DFT results

Cs<sub>2</sub>Cd<sub>3</sub>S<sub>4</sub>(131) (space group #68) / r2SCAN+rVV10 / surface energy per unit area 0.47 J/m²
Li<sub>2</sub>MoTe<sub>2</sub>(01-12) (space group #167) / r2SCAN+rVV10 (remark: perhaps lowered by a distortion) / surface energy per unit area 0.31 J/m²
SrLa<sub>3</sub>Cr<sub>2</sub>Ru<sub>2</sub>O<sub>12</sub>(100) (space group #26) / r2SCAN / surface energy per unit area 1.30 J/m²
Pt2ZnAl (space group P21), (010) surface / r2SCAN+rVV10 / surface energy per unit area 1.73 J/m²
Fe<sub>6</sub>CoPd(104) (space group #123) / r2SCAN / surface energy per unit area 2.32 J/m²
ZrHg<sub>2</sub>(111) (space group #123) / r2SCAN / surface energy per unit area 0.75 J/m²
Zr<sub>2</sub>RuPd<sub>2</sub>Pb<sub>2</sub>(001) (space group #139) / r2SCAN / surface energy per unit area 0.24 J/m²
KLi<sub>2</sub>SbTe<sub>4</sub>(103) (space group #121) / r2SCAN+rVV10 (remark: may be polar) / surface energy per unit area 0.34 J/m²
Fe3CoSi4 (space group R3), (10-11) surface / r2SCAN / surface energy per unit area 2.13 J/m²
LaIr<sub>2</sub>Ga<sub>2</sub>(100) (space group #129) / r2SCAN / surface energy per unit area 1.47 J/m²
CaNi<sub>6</sub>InN<sub>2</sub>(311) (space group #225), without spin polarization / r2SCAN / surface energy per unit area 1.17 J/m²
SbO(PO<sub>4</sub>) (space group #15), (11-2) face / r2SCAN / surface energy per unit area 1.14 J/m²
Ba<sub>3</sub>Lu<sub>4</sub>O<sub>9</sub>(01-12) (space group #146) / r2SCAN / surface energy per unit area 0.98 J/m²
CrFe<sub>3</sub>As<sub>4</sub>(001) (space group #111) / r2SCAN / surface energy per unit area 0.07 J/m²
Si<sub>2</sub>BP(101) (space group #122) / r2SCAN (remark: may be polar) / surface energy per unit area 1.73 J/m²
La<sub>8</sub>AuTa<sub>7</sub>O<sub>32</sub>(01-1) (space group #1) / r2SCAN (remark: may be polar) / surface energy per unit area 1.26 J/m²
Na<sub>3</sub>SrTa<sub>4</sub>O<sub>12</sub>(100) (space group #204) / r2SCAN / surface energy per unit area 1.28 J/m²
ZrRuB(311) (space group #51) / PBEsol / surface energy per unit area 2.73 J/m²
CoNiB(101) (space group #127) / r2SCAN / surface energy per unit area 2.59 J/m²
ZrNTe (space group R-3m), (0001) surface / r2SCAN / surface energy per unit area 0.03 J/m²
Fe3PtN (space group Pm-3m), (211) surface / r2SCAN / surface energy per unit area 1.98 J/m²
MgSi<sub>2</sub>O<sub>5</sub>(112) (space group #60) / r2SCAN / surface energy per unit area 1.18 J/m²
Ag<sub>3</sub>As<sub>2</sub>O<sub>7</sub>(100) (space group #15) / r2SCAN / surface energy per unit area 0.45 J/m²
LiV4O10 (space group C2/m), (001) surface / r2SCAN / surface energy per unit area 0.21 J/m²
MgPdIn(211) (space group #216) / r2SCAN / surface energy per unit area 0.91 J/m²
MnAg<sub>5</sub>Sb<sub>2</sub>(102) (space group #25) / r2SCAN / surface energy per unit area 0.52 J/m²
KLiGdF<sub>5</sub>(11-1) (space group #14) / r2SCAN / surface energy per unit area 0.40 J/m²
Ti<sub>13</sub>Nb<sub>4</sub>O<sub>4</sub>N<sub>15</sub>(0001) (space group #164) / PBEsol / surface energy per unit area 0.01 J/m²
BaTi3O7 (space group C2/c), (100) surface / r2SCAN / surface energy per unit area 1.03 J/m²
Sr<sub>4</sub>Zr<sub>4</sub>O<sub>11</sub>(101) (space group #6) / r2SCAN (remark: may be polar) / surface energy per unit area 1.20 J/m²
Zr6AgAu2 (space group Fmmm), (011) surface / PBEsol / surface energy per unit area 1.84 J/m²
Pr<sub>2</sub>RuI<sub>2</sub>(11-23) (space group #164) / r2SCAN+rVV10 (remark: perhaps lowered by a distortion) / surface energy per unit area 0.30 J/m²